At the r²SCAN+SOC level, a neutral Pt vacancy (site 2 of 3) in tetragonal Ca₂Pt₄Ga₃Al (P4̄m2, no. 115) (30-atom cell, from the pure elements) (remark: doubtful: it includes the strain energy of another functional's geometry) shows an E_f of 2.03 eV.

At the r²SCAN+SOC level, neutral antisite Sr on the Al sublattice in trigonal Sr₃NbAl₂O₉ (P3̄m1, no. 164) (45-atom cell, from the pure elements) (remark: doubtful: this method may have relaxed the cell to another structure than the given one) shows an E_f of 7.83 eV.

At the SOGGA level, neutral antisite In on the Mg sublattice (site 3 of 5) in tetragonal Mg₁₄InBi (P4/mmm, no. 123) (32-atom cell, from the pure elements) shows an E_f of 0.01 eV.

At the r2SCAN meta-GGA level, a neutral Fe vacancy (site 3 of 4) in trigonal Ta₂NbFe₈Ga (P3m1, no. 156) (36-atom cell, from the pure elements) (remark: doubtful: the cells may be in different spin or electronic states, so their differences needn't come from the stated change) shows an E_f of 1.86 eV.

According to MS-B86bl, a neutral Pb vacancy (site 1 of 2) in monoclinic SrPb₂Ti₃O₉ (Pm, no. 6) (30-atom cell, from the pure elements) (remark: doubtful: it includes the strain energy of another functional's geometry) has an E_f of 3.57 eV.

According to r2SCAN meta-GGA, a neutral S vacancy in orthorhombic NiSO₄ (nickel sulfate) (Cmcm, no. 63) (48-atom cell, from the pure elements) (remark: not the ground state) has an E_f of 8.90 eV.

According to DFT (PBEsol), a neutral Y vacancy (site 1 of 2) in Y2Cu2GeSn (P3m1) (24-atom cell, from the pure elements) has an E_f of 3.48 eV.

At the DFT (PBEsol) level, neutral antisite Cu on the As sublattice in orthorhombic Cu₃AsSe₄ (Pmn2₁, no. 31) (32-atom cell, from the pure elements) shows an E_f of 0.06 eV.

At the SevenNet-l3i5+D3(BJ) (machine-learned potential) level, a neutral Ti-on-Ge antisite (5-fold site) in ZrTiGe2O8 (Cm) (36-atom cell, from the pure elements) shows an E_f of -4.50 eV.

At the SCAN+rVV10 level, a neutral Ba vacancy in BaGa2O4 (Ama2) (42-atom cell, from the pure elements) (remark: doubtful: it includes the strain energy of another functional's geometry) shows an E_f of 10.25 eV.

According to HSE06 hybrid DFT, neutral antisite Al on the As sublattice in triclinic In₂Al₂AsSb₃ (P1, no. 1) (32-atom cell, from the pure elements) (remark: doubtful: it includes the strain energy of another functional's geometry) has an E_f of 2.92 eV.

At the r2SCAN meta-GGA level, neutral antisite Ni on the Sn sublattice (6-fold site) in rhombohedral Ni₃Sn₄ (R3̄m, no. 166) (28-atom cell, Sn-rich) shows an E_f of 2.59 eV.

According to MACE-MPA-0 (machine-learned potential), a neutral C interstitial defect in rhombohedral Ba₈Sr₆Ir (R3̄, no. 148) (30-atom cell, from the pure elements) has an E_f of 1.10 eV.

At the DFT (PBEsol) level, a neutral Sn vacancy (site 3 of 4) in tetragonal SrY₂Sn₉ (P4/mmm, no. 123) (24-atom cell, from the pure elements) (remark: doubtful) shows an E_f of 0.96 eV.

According to PET-MAD-S 1.6 (machine-learned potential), a neutral H interstitial defect in rhombohedral Pt₃Ag₅ (R3̄m, no. 166) (32-atom cell, Pt-rich) has an E_f of -0.26 eV.

According to r2SCAN meta-GGA, a neutral Mg vacancy (site 2 of 2) in monoclinic Mg₃MoN₄ (C2/m, no. 12) (48-atom cell, from the pure elements) has an E_f of 6.50 eV.

At the r²SCAN+D3(BJ)-ATM level, a neutral Zr-on-Hf antisite in HfZrSe3Te (C2/m) (36-atom cell, from the pure elements) shows an E_f of -0.13 eV.

At the HSE06 hybrid DFT level, a neutral Cd vacancy (site 4 of 4) in monoclinic Cd₄Hg₂Se₅Te (Cm, no. 8) (36-atom cell, from the pure elements) (remark: doubtful: it includes the strain energy of another functional's geometry) shows an E_f of 3.83 eV.

At the DFT (PBEsol) level, a neutral Be vacancy (10-fold site) in tetragonal Be₁₂W (I4/mmm, no. 139) (52-atom cell, Be-rich) shows an E_f of 1.57 eV.

At the DFT (PBEsol) level, a neutral Hf vacancy (site 1 of 4) in triclinic Hf₃CN₂ (P1̄, no. 2) (24-atom cell, from the pure elements) shows an E_f of 4.56 eV.

According to BEEF-vdW, a neutral Ni vacancy in Ca3Ni4Sn4 (I-43m) (33-atom cell, from the pure elements) (remark: doubtful: it includes the strain energy of another functional's geometry) has an E_f of 0.56 eV.

At the r²SCAN+SOC level, neutral antisite W on the Al sublattice (site 2 of 3) in orthorhombic WAl₃ (Pmm2, no. 25) (32-atom cell, W-rich) (remark: doubtful: it includes the strain energy of another functional's geometry) shows an E_f of 0.45 eV.

At the r²SCAN+SOC level, a neutral N vacancy (next to 6 Zr) in trigonal HfZr₃N₂ (P3̄m1, no. 164) (36-atom cell, from the pure elements) (remark: doubtful: it includes the strain energy of another functional's geometry) shows an E_f of 4.12 eV.

According to HSE06 hybrid DFT, a neutral Sn vacancy (next to 6 Co) in hexagonal CoCuSn₂ (P6̄m2, no. 187) (32-atom cell, from the pure elements) (remark: doubtful: it includes the strain energy of another functional's geometry) has an E_f of 3.42 eV.